Simulation summary

orthorhombic Fe2Au3Ni3 in Pmmm
functional: PBEsol
density: 13.73 g/cm³
mean distance to the closest neighbouring atom: 2.596 angstrom
a: 3.734 angstrom
b-axis length: 3.833 angstrom
c-axis length: 7.423 angstrom
⟨dNN⟩ (Au site, 12-fold coordination): 2.673 angstrom

monoclinic Sc5In2N7 in C2/m, C2/m order with 48% unlike pairs
functional: PBE
density: 5.493 g/cm³
mean distance to the closest neighbouring atom: 2.240 angstrom
a: 10.69 angstrom
b-axis length: 3.242 angstrom
c-axis length: 9.695 angstrom
∠(a, c) of the conventional cell: 95.95 degrees

GaAlBi2 in P-4m2
functional: PBEsol
density: 6.699 g/cm³
mean distance to the closest neighbouring atom: 2.745 angstrom
a: 4.504 angstrom
c-axis length: 6.289 angstrom
⟨dNN⟩ (Bi site, 4-fold coordination): 2.746 angstrom

hexagonal VMnZnAl9 in P-6m2
functional: PBE
density: 3.621 g/cm³
mean distance to the closest neighbouring atom: 2.637 angstrom
a: 8.745 angstrom
c-axis length: 2.867 angstrom
⟨dNN⟩ (V site, 11-fold coordination): 2.707 angstrom

MgAgAs-type ErNiSb, -2.25% biaxial strain in the (001) plane
functional: PBEsol
density: 9.748 g/cm³
mean distance to the closest neighbouring atom: 2.680 angstrom
minimum distance from Sb to its nearest neighbors: 2.680 angstrom
distance from antimony to the furthest atom in its first coordination sphere: 2.680 angstrom
relative change in the (001) interplanar spacing: 1.204 %

hexagonal GaP in P63/mmc
functional: rev-vdW-DF2
density: 3.382 g/cm³
mean distance to the closest neighbouring atom: 2.257 angstrom
a: 3.909 angstrom
c-axis length: 7.471 angstrom
⟨dNN⟩ (Ga site, 3-fold coordination): 2.257 angstrom
measured: GaP (F-43m): density 4.13 g/cm³ (theoretical density)

tetragonal SnF2 in P42/mnm
functional: PBEsol
density: 4.582 g/cm³
mean distance to the closest neighbouring atom: 2.368 angstrom
a: 5.467 angstrom
c-axis length: 3.800 angstrom
shortest Sn nearest-neighbor distance: 2.368 angstrom
measured: SnF2 (monoclinic, C2/c): density 4.8749 g/cm³ (single crystal, 293 K, buoyancy)

spinel CdIn2O4
functional: r²SCAN
density: 6.870 g/cm³
mean distance to the closest neighbouring atom: 2.194 angstrom
a: 9.225 angstrom
⟨dNN⟩ (In site, 6-fold coordination): 2.191 angstrom
measured: density 6.92 g/cm³ (spinel, powder), a = 9.167 Å (spinel)